At the PBEsol level, MgNiGe in P4/nmm shows a density ρ of 5.57 g/cm3, an energy above the convex hull of competing phases of 30 meV/atom and a total density of states (TDOS) at E<sub>F</sub> of 0.56 per eV per atom.
According to r2SCAN+U, FeTeO<sub>3</sub> in Pnma has a density ρ of 6.10 g/cm3 and an energy above the convex hull of competing phases of 56 meV/atom.
According to r²SCAN, In<sub>3</sub>Se<sub>4</sub> in Fd-3m has a density ρ of 5.65 g/cm3, an energy above the convex hull of competing phases of 68 meV/atom, a cohesive energy of the solid of 3.09 eV atom⁻¹ and a total density of states (TDOS) at E<sub>F</sub> of 0.31 per eV per atom.
According to PBEsol, Rh<sub>4</sub>PbBi<sub>3</sub> in P-6m2 has a density ρ of 12.61 g/cm3 and a total density of states (TDOS) at E<sub>F</sub> of 0.52 per eV per atom.
At the PBEsol level, Ti<sub>3</sub>Co<sub>3</sub>BeB<sub>2</sub> in P-62m shows a density ρ of 6.32 g/cm3, an energy above the convex hull of competing phases of 0 meV/atom and a total density of states (TDOS) at E<sub>F</sub> of 0.37 per eV per atom.
At the r2SCAN+rVV10 level, SrCa3Sb4S8F4 in P1 shows a density ρ of 4.02 g/cm3, an energy above the convex hull of competing phases of 4 meV/atom and a cohesive energy of the solid of 4.35 eV atom⁻¹.
At the r²SCAN level, KHf2Zr4As3Te6 in Amm2 shows a density ρ of 5.90 g/cm3, an energy above the convex hull of competing phases of 42 meV/atom, a cohesive energy of the solid of 4.83 eV atom⁻¹ and a total density of states (TDOS) at E<sub>F</sub> of 0.29 per eV per atom.
According to r²SCAN, LiAl<sub>2</sub>NbN<sub>4</sub> in P2<sub>1</sub> has a density ρ of 3.84 g/cm3, an energy above the convex hull of competing phases of 54 meV/atom and a cohesive energy of the solid of 5.63 eV atom⁻¹.
According to r²SCAN, BiTeF in R-3m has a density ρ of 7.42 g/cm3, an energy above the convex hull of competing phases of 109 meV/atom and a cohesive energy of the solid of 3.01 eV atom⁻¹.
According to r²SCAN, Sr<sub>7</sub>Bi<sub>2</sub>F<sub>10</sub> in I4/mmm has a density ρ of 5.28 g/cm3, an energy above the convex hull of competing phases of 0 meV/atom, a cohesive energy of the solid of 4.92 eV atom⁻¹ and a total density of states (TDOS) at E<sub>F</sub> of 0.07 per eV per atom.
According to r2SCAN+rVV10, Cr<sub>2</sub>Te<sub>2</sub>Se in P6<sub>3</sub>/mmc has a density ρ of 6.15 g/cm3, an energy above the convex hull of competing phases of 20 meV/atom and a cohesive energy of the solid of 3.58 eV atom⁻¹.
At the r2SCAN+rVV10 level, SrLaAgTe3 in Pnma shows a density ρ of 6.06 g/cm3, an energy above the convex hull of competing phases of 14 meV/atom and a cohesive energy of the solid of 4.30 eV atom⁻¹.
At the r²SCAN level, BaLaLuTiO<sub>6</sub> in Pc shows a density ρ of 7.20 g/cm3, an energy above the convex hull of competing phases of 18 meV/atom and a cohesive energy of the solid of 6.78 eV atom⁻¹.
At the r²SCAN level, ordered Zr<sub>0.5</sub>Ti<sub>0.5</sub>Os in Fm-3m shows a density ρ of 13.39 g/cm3, an energy above the convex hull of competing phases of 64 meV/atom, a cohesive energy of the solid of 7.31 eV atom⁻¹ and a total density of states (TDOS) at E<sub>F</sub> of 0.15 per eV per atom.
At the r2SCAN+rVV10 level, LiSrBeSi in Cmcm shows a density ρ of 2.62 g/cm3, an energy above the convex hull of competing phases of 261 meV/atom, a cohesive energy of the solid of 3.13 eV atom⁻¹ and a total density of states (TDOS) at E<sub>F</sub> of 0.43 per eV per atom.
At the r²SCAN level, bismuth dioxide in P4<sub>2</sub>/mnm shows a density ρ of 8.70 g/cm3, an energy above the convex hull of competing phases of 96 meV/atom, a cohesive energy of the solid of 3.66 eV atom⁻¹ and a total density of states (TDOS) at E<sub>F</sub> of 0.35 per eV per atom.
According to r²SCAN, Sr<sub>4</sub>Ti<sub>4</sub>O<sub>11</sub> in P4/mmm has a density ρ of 4.99 g/cm3, an energy above the convex hull of competing phases of 8 meV/atom, a cohesive energy of the solid of 6.35 eV atom⁻¹ and a total density of states (TDOS) at E<sub>F</sub> of 0.21 per eV per atom.
According to r2SCAN+rVV10, Tl<sub>5</sub>VO<sub>5</sub> in P1 (no spin) has a density ρ of 8.60 g/cm3 and a cohesive energy of the solid of 4.21 eV atom⁻¹.
At the r²SCAN level, Pr<sub>2</sub>ZnSb<sub>4</sub> in P-4m2 shows a density ρ of 7.02 g/cm3, an energy above the convex hull of competing phases of -4 meV/atom and a total density of states (TDOS) at E<sub>F</sub> of 0.36 per eV per atom.
According to r2SCAN+rVV10, MoO3 in R3c has a density ρ of 4.66 g/cm3, an energy above the convex hull of competing phases of 16 meV/atom and a cohesive energy of the solid of 5.72 eV atom⁻¹. Measurements on MoO3 (rhombic, Pnma) find a density of 4.7 g/cm³ and a cohesive energy of 5.5367 eV per atom (0 K).
According to r²SCAN, Y<sub>2</sub>BiGaO<sub>5</sub> in P-6m2 has a density ρ of 6.58 g/cm3, an energy above the convex hull of competing phases of 83 meV/atom, a cohesive energy of the solid of 5.86 eV atom⁻¹ and a total density of states (TDOS) at E<sub>F</sub> of 0.05 per eV per atom.
At the r²SCAN level, AlSi<sub>2</sub>C<sub>2</sub>N in Pmn2<sub>1</sub> shows a density ρ of 3.23 g/cm3 and a cohesive energy of the solid of 6.19 eV atom⁻¹.
At the r²SCAN level, Hf<sub>4</sub>NbOsBi<sub>2</sub> in I4/mcm shows a density ρ of 13.67 g/cm3, an energy above the convex hull of competing phases of 47 meV/atom, a cohesive energy of the solid of 5.88 eV atom⁻¹ and a total density of states (TDOS) at E<sub>F</sub> of 0.70 per eV per atom.
According to r2SCAN+rVV10, LuInN<sub>2</sub> in R-3m has a density ρ of 10.25 g/cm3, an energy above the convex hull of competing phases of 76 meV/atom and a cohesive energy of the solid of 5.28 eV atom⁻¹.
According to r²SCAN, Mn3Co2Ni in P-3m1 has a density ρ of 8.01 g/cm3, an energy above the convex hull of competing phases of 37 meV/atom, a cohesive energy of the solid of 4.17 eV atom⁻¹ and a total density of states (TDOS) at E<sub>F</sub> of 0.73 per eV per atom.
According to r²SCAN, Sc<sub>3</sub>ZrON<sub>3</sub> in P4mm has a density ρ of 5.14 g/cm3, a cohesive energy of the solid of 6.78 eV atom⁻¹ and a total density of states (TDOS) at E<sub>F</sub> of 0.221 per eV per atom.
According to r²SCAN, Y<sub>2</sub>Co<sub>2</sub>Al in Immm has a density ρ of 5.60 g/cm3, an energy above the convex hull of competing phases of 7 meV/atom, a cohesive energy of the solid of 4.53 eV atom⁻¹ and a total density of states (TDOS) at E<sub>F</sub> of 0.40 per eV per atom.
According to r²SCAN, ordered Hf<sub>0.5</sub>Zr<sub>0.5</sub>B<sub>2</sub> in P6/mmm has a density ρ of 8.59 g/cm3, an energy above the convex hull of competing phases of -1 meV/atom, a cohesive energy of the solid of 7.20 eV atom⁻¹ and a total density of states (TDOS) at E<sub>F</sub> of 0.09 per eV per atom.
According to r2SCAN+U, FeRh<sub>2</sub>O<sub>4</sub> in I4<sub>1</sub>/amd has a density ρ of 6.86 g/cm3 and an energy above the convex hull of competing phases of 45 meV/atom.
According to r²SCAN, K4ZnO3 in Cc has a density ρ of 2.75 g/cm3, an energy above the convex hull of competing phases of 27 meV/atom and a cohesive energy of the solid of 3.04 eV atom⁻¹.
According to r²SCAN, Sr2HfO4 in Pbca has a density ρ of 6.51 g/cm3, an energy above the convex hull of competing phases of 13 meV/atom and a cohesive energy of the solid of 6.49 eV atom⁻¹.
According to r²SCAN, Ti<sub>2</sub>NbCd<sub>3</sub> in Amm2 has a density ρ of 7.57 g/cm3, a cohesive energy of the solid of 3.18 eV atom⁻¹ and a total density of states (TDOS) at E<sub>F</sub> of 0.664 per eV per atom.